[r2SCAN] HfZrV6Ge4 [Amm2], -1.2% biaxial strain in the (001) plane: energy relative to the unstrained structure = 4.508 meV atom⁻¹, average in-plane stress (tensile positive) = -3.848 GPa
[PBEsol+D4] CmS2 [P21/m], +0.8% uniaxial strain along [001]: largest atomic spin magnetic moment = 6.503 μ_B, energy relative to the unstrained structure = 0.514 meV atom⁻¹, uniaxial stress (tension positive) = 1.132 GPa